DFT results

Task: estimate the harmonic transition-state theory on r²SCAN+rVV10//rev-vdW-DF2 result for Si2H6* dissociation to SiH3SiH2* and H* on Mo/Si-terminated t-MoSi2(110) (remark: the same calculation in rev-vdW-DF2 missed its lab check on barriers; it probably has a faster way to split).
Answer: log10 of the reaction probability per collision from the gas (300 °C) 0.0

Task: estimate the harmonic transition-state theory on rev-vdW-DF2 result for the reaction Rh(C2H4)2(Cp)* → Rh(C2H4)(Cp)* + C2H4* on Rh(111) precovered with 10.2 O per nm² (1.57 nm² cell) (remark: this method missed its lab check on clean surfaces' barriers; any barrier to entering the layer is left out; may be too fast, as any rise to the separated fragments isn't counted).
Answer: log10 of the reaction probability per collision from the gas (300 °C, if the layer doesn't block it) 0.0

Q: What does harmonic transition-state theory on rev-vdW-DF2 give for the reaction Ru(EtCp)2* → Ru(EtCp)* + (EtCp)* on Ru(0001) precovered with 5.0 O per nm² (supercell area of 1.59 nm²) (remark: this method missed its lab check on clean surfaces' barriers; a lower path, on which other bonds change too, may exist; the path may rise further; any barrier to entering the layer is left out; only an estimate, as no saddle converged; may be too fast, as any rise to the separated fragments isn't counted)?
A: The log10 of the reaction probability per collision from the gas (300 °C, if the layer doesn't block it) is -6.7.

Task: estimate the harmonic transition-state theory on RPBE//rev-vdW-DF2 result for the elementary step HCl* → Cl* + H* on C/Mo(110) (C precoverage 5.3 nm⁻²) (supercell area of 1.12 nm²) (remark: the layer has a lower arrangement that the search missed; any barrier to entering the layer is left out; the saddle is mainly another motion than the bond's breaking).
Answer: log10 of the reaction probability per collision from the gas (300 °C, if the layer doesn't block it) -2.5

Task: estimate the harmonic transition-state theory on r²SCAN+rVV10//rev-vdW-DF2 result for the reaction CuCl* → Cu* + Cl* on Al-terminated θ-CuAl2(001) precovered with 6.8 CH3 per nm² (1.46 nm² cell) (remark: the same calculation in rev-vdW-DF2 missed its lab check on clean surfaces' barriers; the saddle has no imaginary mode on a rigid slab; the surface itself rearranges; the layer rearranges into a higher form than its reference, and a lower one may exist).
Answer: log10 of the reaction probability per collision from the gas (300 °C, if the layer doesn't block it) 0.0

Q: What does harmonic transition-state theory on optB88-vdW//rev-vdW-DF2 give for C2H4(ads) → CH2CH(ads) + H(ads) on Ir(111) at a C precoverage of 3.9 nm⁻² (supercell area of 1.03 nm²) (remark: the same calculation in rev-vdW-DF2 missed its lab check on clean surfaces' barriers; the search may have missed a lower arrangement of the layer; any barrier to entering the layer is left out)?
A: The log10 of the reaction probability per collision from the gas (300 °C, if the layer doesn't block it) is -0.1.

Task: estimate the harmonic transition-state theory on r²SCAN+rVV10//rev-vdW-DF2 result for TiI4* → TiI3* + I* on Si-terminated C54-TiSi2(111) with 17.6 Ti/nm² preadsorbed (supercell area of 1.36 nm²) (remark: the same calculation in rev-vdW-DF2 missed its lab check on clean surfaces' barriers; may be too fast, as any rise to the separated fragments isn't counted).
Answer: log10 of the reaction probability per collision from the gas (300 °C) 0.0